{"formula": "SrB4S7", "sg": "Pmn21", "xc": "r²SCAN", "rms atomic displacement of strontium per Cartesian direction at 298 K [angstrom]": 0.116, "rms atomic displacement of boron per Cartesian direction at 298 K [angstrom]": 0.077, "rms atomic displacement of sulfur per Cartesian direction at 298 K [angstrom]": 0.077}
{"formula": "RbNa2AuO2", "sg": "Pnnm", "xc": "r²SCAN", "rms atomic displacement of rubidium per Cartesian direction at 298 K [angstrom]": 0.154, "rms atomic displacement of sodium per Cartesian direction at 298 K [angstrom]": 0.137, "rms atomic displacement of gold per Cartesian direction at 298 K [angstrom]": 0.110, "rms atomic displacement of oxygen per Cartesian direction at 298 K [angstrom]": 0.128}
{"formula": "AlFeAg2O4", "sg": "No. 164", "xc": "r2SCAN+U", "rms atomic displacement of silver per Cartesian direction at 298 K [angstrom]": 0.085, "rms atomic displacement of iron per Cartesian direction at 298 K [angstrom]": 0.070, "rms atomic displacement of aluminum per Cartesian direction at 298 K [angstrom]": 0.065, "rms atomic displacement of oxygen per Cartesian direction at 298 K [angstrom]": 0.072}
{"formula": "MgCa3Te4", "sg": "No. 123", "xc": "r2SCAN+rVV10", "rms atomic displacement of calcium per Cartesian direction at 298 K [angstrom]": 0.108, "rms atomic displacement of magnesium per Cartesian direction at 298 K [angstrom]": 0.214, "rms atomic displacement of tellurium per Cartesian direction at 298 K [angstrom]": 0.107}
{"formula": "HgCuBa2O4", "sg": "No. 123", "xc": "r²SCAN", "rms atomic displacement of barium per Cartesian direction at 298 K [angstrom]": 0.084, "rms atomic displacement of copper per Cartesian direction at 298 K [angstrom]": 0.076, "rms atomic displacement of mercury per Cartesian direction at 298 K [angstrom]": 0.114, "rms atomic displacement of oxygen per Cartesian direction at 298 K [angstrom]": 0.110}
{"formula": "Zn7Ba2F18", "sg": "No. 2", "xc": "r²SCAN", "rms atomic displacement of barium per Cartesian direction at 298 K [angstrom]": 0.100, "rms atomic displacement of zinc per Cartesian direction at 298 K [angstrom]": 0.090, "rms atomic displacement of fluorine per Cartesian direction at 298 K [angstrom]": 0.109}
{"formula": "Mn2Na4O5", "sg": "No. 70", "xc": "r2SCAN+U", "rms atomic displacement of sodium per Cartesian direction at 298 K [angstrom]": 0.095, "rms atomic displacement of manganese per Cartesian direction at 298 K [angstrom]": 0.065, "rms atomic displacement of oxygen per Cartesian direction at 298 K [angstrom]": 0.081}
{"formula": "Bi2SeS2", "sg": "R-3m", "xc": "r2SCAN+rVV10", "rms atomic displacement of bismuth per Cartesian direction at 298 K [angstrom]": 0.109, "rms atomic displacement of selenium per Cartesian direction at 298 K [angstrom]": 0.104, "rms atomic displacement of sulfur per Cartesian direction at 298 K [angstrom]": 0.110}
{"formula": "Ti8C5", "sg": "No. 166", "xc": "r²SCAN", "rms atomic displacement of titanium per Cartesian direction at 298 K [angstrom]": 0.056, "rms atomic displacement of carbon per Cartesian direction at 298 K [angstrom]": 0.063}
{"formula": "ZnSb2F12", "sg": "No. 2", "xc": "r2SCAN+rVV10", "rms atomic displacement of zinc per Cartesian direction at 298 K [angstrom]": 0.105, "rms atomic displacement of antimony per Cartesian direction at 298 K [angstrom]": 0.097, "rms atomic displacement of fluorine per Cartesian direction at 298 K [angstrom]": 0.130}
{"formula": "BiCsF6", "sg": "No. 148", "xc": "r²SCAN", "rms atomic displacement of cesium per Cartesian direction at 298 K [angstrom]": 0.176, "rms atomic displacement of bismuth per Cartesian direction at 298 K [angstrom]": 0.157, "rms atomic displacement of fluorine per Cartesian direction at 298 K [angstrom]": 0.211}
{"formula": "AuCdRbS2", "sg": "No. 54", "xc": "r2SCAN+rVV10", "rms atomic displacement of rubidium per Cartesian direction at 298 K [angstrom]": 0.177, "rms atomic displacement of cadmium per Cartesian direction at 298 K [angstrom]": 0.161, "rms atomic displacement of gold per Cartesian direction at 298 K [angstrom]": 0.155, "rms atomic displacement of sulfur per Cartesian direction at 298 K [angstrom]": 0.151}
{"formula": "SrGeTeO6", "sg": "No. 149", "xc": "r²SCAN", "rms atomic displacement of strontium per Cartesian direction at 298 K [angstrom]": 0.085, "rms atomic displacement of germanium per Cartesian direction at 298 K [angstrom]": 0.067, "rms atomic displacement of tellurium per Cartesian direction at 298 K [angstrom]": 0.063, "rms atomic displacement of oxygen per Cartesian direction at 298 K [angstrom]": 0.084}
{"formula": "Y2CuS2O14Te2", "sg": "No. 2", "xc": "r²SCAN", "rms atomic displacement of yttrium per Cartesian direction at 298 K [angstrom]": 0.079, "rms atomic displacement of copper per Cartesian direction at 298 K [angstrom]": 0.085, "rms atomic displacement of tellurium per Cartesian direction at 298 K [angstrom]": 0.080, "rms atomic displacement of sulfur per Cartesian direction at 298 K [angstrom]": 0.082, "rms atomic displacement of oxygen per Cartesian direction at 298 K [angstrom]": 0.105}
{"formula": "Nb2S9", "sg": "No. 2", "xc": "r2SCAN+rVV10", "rms atomic displacement of niobium per Cartesian direction at 298 K [angstrom]": 0.106, "rms atomic displacement of sulfur per Cartesian direction at 298 K [angstrom]": 0.132}
{"formula": "TcK2F6", "sg": "No. 164", "xc": "r²SCAN", "rms atomic displacement of potassium per Cartesian direction at 298 K [angstrom]": 0.139, "rms atomic displacement of technetium per Cartesian direction at 298 K [angstrom]": 0.102, "rms atomic displacement of fluorine per Cartesian direction at 298 K [angstrom]": 0.149}
{"formula": "AlFe2B2 MAB phase", "xc": "r²SCAN", "rms atomic displacement of iron per Cartesian direction at 298 K [angstrom]": 0.053, "rms atomic displacement of aluminum per Cartesian direction at 298 K [angstrom]": 0.064, "rms atomic displacement of boron per Cartesian direction at 298 K [angstrom]": 0.062}
{"formula": "NaTmS2O8", "sg": "No. 11", "xc": "r²SCAN", "rms atomic displacement of sodium per Cartesian direction at 298 K [angstrom]": 0.145, "rms atomic displacement of thulium per Cartesian direction at 298 K [angstrom]": 0.085, "rms atomic displacement of sulfur per Cartesian direction at 298 K [angstrom]": 0.087, "rms atomic displacement of oxygen per Cartesian direction at 298 K [angstrom]": 0.115}
{"formula": "VCaO2", "sg": "No. 166", "xc": "r2SCAN+U", "rms atomic displacement of calcium per Cartesian direction at 298 K [angstrom]": 0.065, "rms atomic displacement of vanadium per Cartesian direction at 298 K [angstrom]": 0.061, "rms atomic displacement of oxygen per Cartesian direction at 298 K [angstrom]": 0.069}
{"formula": "GaInS3", "sg": "No. 169", "xc": "r²SCAN", "rms atomic displacement of indium per Cartesian direction at 298 K [angstrom]": 0.115, "rms atomic displacement of gallium per Cartesian direction at 298 K [angstrom]": 0.109, "rms atomic displacement of sulfur per Cartesian direction at 298 K [angstrom]": 0.111}
{"formula": "o'-P2O5", "sg": "No. 62", "xc": "r2SCAN+rVV10", "rms atomic displacement of phosphorus per Cartesian direction at 298 K [angstrom]": 0.073, "rms atomic displacement of oxygen per Cartesian direction at 298 K [angstrom]": 0.095}
{"formula": "Sc2ZnSe4", "sg": "No. 227", "xc": "r²SCAN", "rms atomic displacement of zinc per Cartesian direction at 298 K [angstrom]": 0.105, "rms atomic displacement of scandium per Cartesian direction at 298 K [angstrom]": 0.097, "rms atomic displacement of selenium per Cartesian direction at 298 K [angstrom]": 0.092}
{"formula": "NaRbS", "sg": "No. 129", "xc": "r2SCAN+rVV10", "rms atomic displacement of rubidium per Cartesian direction at 298 K [angstrom]": 0.149, "rms atomic displacement of sodium per Cartesian direction at 298 K [angstrom]": 0.132, "rms atomic displacement of sulfur per Cartesian direction at 298 K [angstrom]": 0.121}
{"formula": "BiKGeS4", "sg": "No. 14", "xc": "r2SCAN+rVV10", "rms atomic displacement of potassium per Cartesian direction at 298 K [angstrom]": 0.170, "rms atomic displacement of bismuth per Cartesian direction at 298 K [angstrom]": 0.128, "rms atomic displacement of germanium per Cartesian direction at 298 K [angstrom]": 0.111, "rms atomic displacement of sulfur per Cartesian direction at 298 K [angstrom]": 0.132}
{"formula": "Cu3Ag3P2S8", "sg": "No. 1", "xc": "r²SCAN", "rms atomic displacement of silver per Cartesian direction at 298 K [angstrom]": 0.167, "rms atomic displacement of copper per Cartesian direction at 298 K [angstrom]": 0.134, "rms atomic displacement of phosphorus per Cartesian direction at 298 K [angstrom]": 0.090, "rms atomic displacement of sulfur per Cartesian direction at 298 K [angstrom]": 0.110}
{"formula": "IrMnBa2O6", "sg": "No. 225", "xc": "r2SCAN+U", "rms atomic displacement of barium per Cartesian direction at 298 K [angstrom]": 0.079, "rms atomic displacement of manganese per Cartesian direction at 298 K [angstrom]": 0.081, "rms atomic displacement of iridium per Cartesian direction at 298 K [angstrom]": 0.054, "rms atomic displacement of oxygen per Cartesian direction at 298 K [angstrom]": 0.104}
{"formula": "NiC2N4H2", "sg": "No. 58", "xc": "r²SCAN", "rms atomic displacement of nickel per Cartesian direction at 298 K [angstrom]": 0.096, "rms atomic displacement of carbon per Cartesian direction at 298 K [angstrom]": 0.102, "rms atomic displacement of nitrogen per Cartesian direction at 298 K [angstrom]": 0.114, "rms atomic displacement of hydrogen per Cartesian direction at 298 K [angstrom]": 0.166}
{"formula": "Nd4Cu2O7", "sg": "C2/m", "xc": "r²SCAN", "rms atomic displacement of neodymium per Cartesian direction at 298 K [angstrom]": 0.072, "rms atomic displacement of copper per Cartesian direction at 298 K [angstrom]": 0.097, "rms atomic displacement of oxygen per Cartesian direction at 298 K [angstrom]": 0.092}
{"formula": "HoLiS2", "sg": "No. 166", "xc": "r²SCAN", "rms atomic displacement of lithium per Cartesian direction at 298 K [angstrom]": 0.190, "rms atomic displacement of holmium per Cartesian direction at 298 K [angstrom]": 0.087, "rms atomic displacement of sulfur per Cartesian direction at 298 K [angstrom]": 0.089}
{"formula": "stannite SnMnCu2Se4", "sg": "No. 121", "xc": "r²SCAN", "rms atomic displacement of copper per Cartesian direction at 298 K [angstrom]": 0.141, "rms atomic displacement of manganese per Cartesian direction at 298 K [angstrom]": 0.122, "rms atomic displacement of tin per Cartesian direction at 298 K [angstrom]": 0.103, "rms atomic displacement of selenium per Cartesian direction at 298 K [angstrom]": 0.109}
{"formula": "åkermanite-type MnBa2Ge2O7", "xc": "r2SCAN+U", "rms atomic displacement of barium per Cartesian direction at 298 K [angstrom]": 0.096, "rms atomic displacement of manganese per Cartesian direction at 298 K [angstrom]": 0.093, "rms atomic displacement of germanium per Cartesian direction at 298 K [angstrom]": 0.080, "rms atomic displacement of oxygen per Cartesian direction at 298 K [angstrom]": 0.109}
{"formula": "orthorhombic GaLuO3", "xc": "r²SCAN", "rms atomic displacement of lutetium per Cartesian direction at 298 K [angstrom]": 0.064, "rms atomic displacement of gallium per Cartesian direction at 298 K [angstrom]": 0.059, "rms atomic displacement of oxygen per Cartesian direction at 298 K [angstrom]": 0.072}